DFT results

α-cristobalite SiO2(101) at a hydroxyl coverage of 4.9 nm⁻² (one OH per silanol Si), reaction La-O-H* + InMe3 → La-O-InMe2* + CH4 (next cycle's ligand exchange; following O-H* + LaCp3 → O-La(C5H5)2* + CpH and then O-La(C5H5)2* + H2O → O-La(C5H5)(OH)* + CpH and then O-La(C5H5)(OH)* + H2O → O-La(OH)2* + CpH; the grafted La is bonded to two O and two OH of the surface), 1.63 nm² supercell; RPBE//r2SCAN+rVV10 (remark: r2SCAN+rVV10 missed its lab check on barriers; a higher saddle may lie on the way; the reference surface relaxed to a lower form; the starting fragment isn't quite the equation's); transition-state energy above the adsorbed reactants: 0.64 eV; ETS relative to the separated reactants: 0.56 eV; reverse activation barrier Ea,r with respect to the adsorbed products: 1.74 eV